DFT results

DFT (r2SCAN) gives a substitutional beryllium dopant in Ge (lowest formation energy configuration for each q) a relaxation volume (charge -2, Fermi level at the valence band top) of -10.1 Å³, a relaxation volume (charge -2, Fermi level at the conduction band bottom) of -25.0 Å³, a slope of the formation energy with tensile biaxial strain in the (001) plane (charge -2, Fermi level at the valence band top) of 59 meV/% and a slope of the formation energy with tensile strain under uniaxial stress along [110] (charge -2, Fermi level at the valence band top) of 29 meV/%.
RPBE ΔSCF on r2SCAN+rVV10 geometries gives a C atom (in C5H7O2; bonded to O and 2 C; one of 2 alike) of the adsorbed product of the step Cu(acac)2 → Cu(acac)* + acac* on pristine Ir(111) (coverage 0.98 × 10¹⁴ cm⁻²) (remark: not checked against measurements; the product may have lower forms) a core-level C 1s binding-energy shift (relative to C bonded to 4 H in gaseous CH4, after adding the adsorbate-free surface's work function) of -0.04 eV.
optB88-vdW//rev-vdW-DF2 predicts that adsorbed NO on Me-amd-precovered (2.5 nm⁻²) Rh(111) (1.57 nm² cell, Me-amd: N,N'-dimethylacetamidinate) (remark: the same calculation in rev-vdW-DF2 missed its lab check on clean surfaces) has an adsorption energy (negative if bound) of -2.85 eV.
DFT (r2SCAN) gives an In atom (bonded to 6 O; 3.95 Å from the defect) at an O vacancy (charge +2; the missing O was bonded to 2 In and 2 Ga; nearest metals Ga at 2.0 Å, Ga at 2.1 Å, In at 2.6 Å, In at 2.7 Å and In at 3.6 Å) in amorphous In-Ga oxide (In:Ga = 3:1) (remark: not checked against measurements; a learned potential made the glass; without the cell's charged background, about 0.2 eV higher per unit of positive charge; with the core hole its sign may differ) an initial-state In 1s binding-energy shift (relative to its element's mean in the defect-free film) of 0.33 eV and an initial-state In 1s binding-energy shift (relative to the same atom without the defect) of 0.00 eV.
harmonic transition-state theory on RPBE//rev-vdW-DF2 predicts that the reaction AlH(CH3)2* → AlH(CH3)* + CH3* on Al-terminated γ-TiAl(110) precovered with 8.8 Cl per nm² (periodic surface cell of 1.37 square nanometres) (remark: the layer has a lower arrangement that the search missed; the surface itself rearranges; counts from the reactant's rearranged layer; the top may be too high, as its layer is in a higher form than the reactant's; the search may have missed a lower arrangement of the layer; may include a further rebuilding of the surface; the layer is metastable) has a log10 of the reaction probability per collision from the gas (300 °C, if the layer doesn't block it) of -12.7.
HSE06 on r2SCAN geometries gives an O atom (bonded to 3 In at 2.01 to 2.16 Å) in amorphous In-Ga-Zn-O (In:Ga:Zn = 2:3:1) (pristine structure from quench run 8) (remark: such values missed their lab check; a learned potential made the glass) a quadrupole coupling C_Q of ¹⁷O of 4.71 MHz.
r2SCAN on r2SCAN+rVV10 geometries gives Ti-substituted 2H-MoSe₂ (P63/mmc, 4.17% of Mo replaced, N_Ti = 6.7×10²⁰ cm⁻³) (layered bulk, neutral dopants in a periodic supercell, undoped r2SCAN+rVV10 lattice parameters, without SOC) (remark: not checked against measurements) a shift on doping of the lowest level into which the conduction band edge splits of 0.008 eV, a spectral weight of the lowest level into which the conduction band edge splits of 46 %, a shift on doping of the second-lowest level into which the conduction band edge splits of 0.081 eV and a spectral weight of the second-lowest level into which the conduction band edge splits of 46 %.
PBEsol ΔSCF on r2SCAN+rVV10 geometries gives a surface Si atom (bonded to 3 N, and to Cl of the adsorbate; 0.3 Å below the adsorbate-free surface's top heavy atom; Si-N 1.61 to 1.75 Å, Si-adsorbate Cl 2.24 Å; one of 2 alike) beside intact adsorbed TaCl5 on bare (0001) β-Si₃N₄ (coverage 0.67 × 10¹⁴ cm⁻²) (remark: its lab check passed, but had no case like this; the surface is metastable, as it has a lower form; partly dissociated, with a bond stretched by over 18%) a core-level Si 2p3/2 binding energy (from the vacuum level of the adsorbate-free surface, calibrated to one measured line) of 106.89 eV and a core-level Si 2p3/2 binding-energy shift (relative to the substrate's own line) of 0.16 eV.